Computed values

Q: What does r²SCAN + a Boltzmann size-effect model give for fcc Ir (Fm-3m) ((001) top surface, current along [110], single crystal with fully diffuse surfaces) (remark: not checked against measurements)?
A: The square-wire resistivity at 295 K (5 nm wide) is 10.3 μΩ cm, the square-wire resistivity at 295 K (10 nm wide) is 7.61 μΩ cm and the square-wire resistivity at 295 K (20 nm wide) is 6.15 μΩ cm.